Simulation summary

Crystal; Case; Method; Remark; Result
F atom transfer from adsorbed SiF4 to the Si-terminated NbSi2(10-12) surface, leaving SiF3*; -; harmonic transition-state theory on RPBE//rev-vdW-DF2; -; "log10 of the forward rate constant in s⁻¹ (200 °C) 2.4; log10 of the forward rate constant in s⁻¹ (300 °C) 4.0; log10 of the forward rate constant in s⁻¹ (400 °C) 5.1; log10 of the backward rate constant in s⁻¹ (300 °C, per site at unit coverages) 4.6; log10 of the reaction probability per collision from the gas (300 °C) -11.8"
the reaction CHCC* → CH* + C2* on Co/Si-terminated CoSi2(110); -; harmonic transition-state theory on r2SCAN+rVV10//rev-vdW-DF2; the same calculation in rev-vdW-DF2 missed its lab check on barriers; "log10 of the forward rate constant in s⁻¹ (200 °C) -5.1; log10 of the forward rate constant in s⁻¹ (300 °C) -2.0; log10 of the forward rate constant in s⁻¹ (400 °C) 0.3; log10 of the backward rate constant in s⁻¹ (300 °C, per site at unit coverages) 0.6"
the reaction cyclo[CH2CH2CHCHCH2CHCHCH]* → cyclo[CH2CHCHCHCH2CHCHCH]* + H* on Si-terminated PtSi(011) (axes b < a < c); -; harmonic transition-state theory on optB88-vdW//rev-vdW-DF2; "the same calculation in rev-vdW-DF2 missed its lab check on barriers; the surface itself rearranges"; "log10 of the forward rate constant in s⁻¹ (200 °C) 6.2; log10 of the forward rate constant in s⁻¹ (300 °C) 7.6; log10 of the forward rate constant in s⁻¹ (400 °C) 8.6"
reaction RuCp2* → Ru(cyclo[CCHCHCHCH])(Cp)* + H* on Ru(0001) precovered with 7.5 NH per nm²; 1.59 nm² surface supercell; harmonic transition-state theory on optB88-vdW//rev-vdW-DF2; "the same calculation in rev-vdW-DF2 missed its lab check on clean surfaces' barriers; may be too fast, as any rise to the separated fragments isn't counted"; "log10 of the forward rate constant in s⁻¹ (200 °C) 7.3; log10 of the forward rate constant in s⁻¹ (300 °C) 8.3; log10 of the forward rate constant in s⁻¹ (400 °C) 8.9"
Al(CH3CH(CH2)CH3)3F* → Al(CH3CH(CH2)CH3)2F* + CH3CH(CH2)CH3* on the Al-terminated RuAl(100) surface; -; harmonic transition-state theory on RPBE//rev-vdW-DF2; only an estimate, as no saddle converged; "log10 of the forward rate constant in s⁻¹ (200 °C) 5.6; log10 of the forward rate constant in s⁻¹ (300 °C) 6.9; log10 of the forward rate constant in s⁻¹ (400 °C) 7.9; log10 of the backward rate constant in s⁻¹ (300 °C, per site at unit coverages) 4.7"
the reaction MoH2* → MoH* + H* on Mo(110); -; harmonic transition-state theory on RPBE//rev-vdW-DF2; -; "log10 of the forward rate constant in s⁻¹ (200 °C) 10.9; log10 of the forward rate constant in s⁻¹ (300 °C) 11.4; log10 of the forward rate constant in s⁻¹ (400 °C) 11.7; log10 of the backward rate constant in s⁻¹ (300 °C, per site at unit coverages) 11.4"
the reaction CF2O* → CF2* + O* on Cu(111); -; harmonic transition-state theory on r2SCAN+rVV10//rev-vdW-DF2; the same calculation in rev-vdW-DF2 missed its lab check on barriers; "log10 of the forward rate constant in s⁻¹ (200 °C) -1.8; log10 of the forward rate constant in s⁻¹ (300 °C) 0.4; log10 of the forward rate constant in s⁻¹ (400 °C) 1.9; log10 of the backward rate constant in s⁻¹ (300 °C, per site at unit coverages) 10.3; log10 of the reaction probability per collision from the gas (300 °C) -12.5"
Al(Me-amd)Cl2* → AlCl2* + Me-amd* on Al/Co-terminated CoAl(110); Me-amd: N,N'-dimethylacetamidinate; harmonic transition-state theory on rev-vdW-DF2; this method missed its lab check on barriers; "log10 of the forward rate constant in s⁻¹ (200 °C) 11.1; log10 of the forward rate constant in s⁻¹ (300 °C) 11.4; log10 of the forward rate constant in s⁻¹ (400 °C) 11.7; log10 of the backward rate constant in s⁻¹ (300 °C, per site at unit coverages) 11.3; log10 of the reaction probability per collision from the gas (300 °C) 0.0"
H atom transfer from adsorbed CHOH to the Si-terminated TaSi2(10-12) surface, leaving COH*; -; harmonic transition-state theory on RPBE//rev-vdW-DF2; the surface itself rearranges; "log10 of the forward rate constant in s⁻¹ (200 °C) 8.3; log10 of the forward rate constant in s⁻¹ (300 °C) 9.2; log10 of the forward rate constant in s⁻¹ (400 °C) 9.9; log10 of the backward rate constant in s⁻¹ (300 °C, per site at unit coverages) 7.3"
dissociation of adsorbed SiClOC(CH3)(CHC(CH3)(O)) into adsorbed SiOC(CH3)(CHC(CH3)(O)) and an adsorbed Cl atom on the Ni/Si-terminated (111) surface of NiSi; -; harmonic transition-state theory on optB88-vdW//rev-vdW-DF2; the same calculation in rev-vdW-DF2 missed its lab check on barriers; "log10 of the forward rate constant in s⁻¹ (200 °C) 4.3; log10 of the forward rate constant in s⁻¹ (300 °C) 5.7; log10 of the forward rate constant in s⁻¹ (400 °C) 6.8"
loss of one H atom from adsorbed CH3CH(CH3)NCHCH3 to the Al/Ni-terminated NiAl(110) surface, leaving CH3CH(CH3)NCCH3* and H*; -; harmonic transition-state theory on RPBE//rev-vdW-DF2; -; "log10 of the forward rate constant in s⁻¹ (200 °C) 1.4; log10 of the forward rate constant in s⁻¹ (300 °C) 3.2; log10 of the forward rate constant in s⁻¹ (400 °C) 4.5; log10 of the backward rate constant in s⁻¹ (300 °C, per site at unit coverages) 3.8; log10 of the reaction probability per collision from the gas (300 °C) -14.7"
surface reaction NiCl(ads) → Ni(ads) + Cl(ads) on Si-terminated NiSi2(111); -; harmonic transition-state theory on rev-vdW-DF2; this method missed its lab check on barriers; "log10 of the forward rate constant in s⁻¹ (200 °C) 1.2; log10 of the forward rate constant in s⁻¹ (300 °C) 3.2; log10 of the forward rate constant in s⁻¹ (400 °C) 4.6; log10 of the backward rate constant in s⁻¹ (300 °C, per site at unit coverages) 1.4"
reaction C2H4* → 2 CH2* on Mo/N-terminated β-Mo2N(001); -; harmonic transition-state theory on rev-vdW-DF2; this method missed its lab check on barriers; "log10 of the forward rate constant in s⁻¹ (200 °C) -2.8; log10 of the forward rate constant in s⁻¹ (300 °C) 0.0; log10 of the forward rate constant in s⁻¹ (400 °C) 2.1; log10 of the backward rate constant in s⁻¹ (300 °C, per site at unit coverages) -1.0; log10 of the reaction probability per collision from the gas (300 °C) -3.0"
elementary step Cp2ScCl_ads + AlH3_ads → Cp2Sc_ads + AlH3Cl_ads on the Al/Sc-terminated (111) facet of Al3Sc; -; harmonic transition-state theory on RPBE//rev-vdW-DF2; "a lower path, on which other bonds change too, may exist; only an estimate, as no saddle converged"; "log10 of the forward rate constant in s⁻¹ (200 °C, per site at unit coverages) 1.9; log10 of the forward rate constant in s⁻¹ (300 °C, per site at unit coverages) 3.8; log10 of the forward rate constant in s⁻¹ (400 °C, per site at unit coverages) 5.0; log10 of the backward rate constant in s⁻¹ (300 °C, per site at unit coverages) 9.6"
the reaction CF2C(O)CC(CF3)O* → CF3C(O)CC(CF)O* + F* on Al-terminated θ-CuAl2(001); -; harmonic transition-state theory on rev-vdW-DF2; "this method missed its lab check on barriers; the surface itself rearranges"; "log10 of the forward rate constant in s⁻¹ (200 °C) 9.6; log10 of the forward rate constant in s⁻¹ (300 °C) 10.2; log10 of the forward rate constant in s⁻¹ (400 °C) 10.6; log10 of the backward rate constant in s⁻¹ (300 °C, per site at unit coverages) -6.0"
SiBr2N(CH3)2* → N(CH3)2* + SiBr2* on Si-terminated C54-TiSi2(111); -; harmonic transition-state theory on optB88-vdW//rev-vdW-DF2; the same calculation in rev-vdW-DF2 missed its lab check on barriers; "log10 of the forward rate constant in s⁻¹ (200 °C) 7.2; log10 of the forward rate constant in s⁻¹ (300 °C) 8.4; log10 of the forward rate constant in s⁻¹ (400 °C) 9.2; log10 of the backward rate constant in s⁻¹ (300 °C, per site at unit coverages) 11.0"